DFT results

RPBE//rev-vdW-DF2 run on NH2N(ads) → NHN(ads) + H(ads) on the Mo(110) surface (remark: not checked against measurements) finished: energy change of the surface reaction, each species adsorbed on its own = -0.52 eV
rev-vdW-DF2 run on decomposition of adsorbed BH2N(C(CH3)(NCH3))(CH3) to adsorbed N,N'-dimethylacetamidinate and adsorbed BH2 over Ru(10-15), Me-amd: N,N'-dimethylacetamidinate (remark: not checked against measurements) finished: energy change of the surface reaction, each species adsorbed on its own = -0.25 eV
ωB97M-V//r²SCAN+rVV10 run on amorphous SiO2 surface with an OH density of 4.1 nm⁻², reaction [C4H10O3P]* + Mo(CO)6 → [C4H10O3P]Mo(CO)5* + CO at a full inhibitor layer of butylphosphonic acid (bound by BuPO3H2 + OH* → PC4H10O3* + H2O; 3.4 per nm²), less one molecule per cell,, 1.45 nm² cell (remark: not checked against measurements; one patch of a glass that a learned potential made; the separated products may be too high; the slab has a lower form) finished: ΔE_rxn (separated reactants → separated products) = -0.03 eV
rev-vdW-DF2 run on reaction CF3C(O)2CHC(CF3)O* → hfac* + O* on Rh(111), hfac: hexafluoroacetylacetonate (remark: not checked against measurements) finished: energy change of the surface reaction, each species adsorbed on its own = -0.81 eV